[LDA] Sc2AlInGa2N6 (C2) (remark: doubtful): CBM effective mass = 0.76 m₀
[revPBE+D3(BJ)] In4AlGaP4As2 (Cm): CBM effective mass = 0.06 m₀
[PBEsol] Be2MgZn2O5 (Cm): CBM effective mass = 0.35 m₀
[PBEsol+D3(BJ)] In3Al2GaN6 (P31m): CBM effective mass = 0.13 m₀
[PBE+D3(BJ)] BiBr3 (P-31m), sheet, 1 layer: CBM effective mass = 0.50 m₀
[r2SCAN] LaGe2TaO8 (I-4m2): CBM effective mass = 0.44 m₀
[LDA (VWN)] BaSrF4 (R-3m): CBM effective mass = 0.49 m₀
[PBEsol] Ba2SnPbZr4O12 (Amm2) (remark: doubtful): CBM effective mass = 1.08 m₀